{"compound": "orthorhombic Ag3Au", "space_group": "Pmm2", "method": "RPA@r²SCAN", "remark": "doubtful: it includes the strain energy of another functional's geometry", "formation energy [eV per atom]": -0.04}